Simulation summary

[RuCl2(CO)3]2 + H2O thermal ALD of Ru on an Ru(0001) substrate (doses: 10 Pa for 2 s then 100 Pa for 10 s, with 5 s purges) was studied in a mean-field microkinetic model on RPBE//rev-vdW-DF2 (worse than guessing on published processes) (remark: this model missed its lab check; the model has no sink for the precursor's carbon, so any that stays limits growth; no growth of Ru; that may be false, as this functional puts deposition too far uphill), where its net Ru growth per cycle (100 °C) equals 0.00 atoms/nm², its net Ru growth per cycle (200 °C) equals 0.00 atoms/nm², its net Ru growth per cycle (300 °C) equals 0.040 atoms/nm² and its net Ru growth per cycle (400 °C) equals 0.00 atoms/nm².
the aqueous conversion of [Sn(NO3)(OH)3(H2O)2] (octahedral, singlet, ligand bound by 1 O) to [Sn(NO3)(OH)3(H2O)] (trigonal bipyramidal, singlet, ligand bound by 1 O) (balanced by liquid water; ligand, in any protonation state: nitrate) was studied in PBE0-D3(BJ)/SMD//B3LYP-D4 with no outer waters (remark: not checked against measurements), where its standard Gibbs energy change at 25 °C equals 6.1 kJ/mol.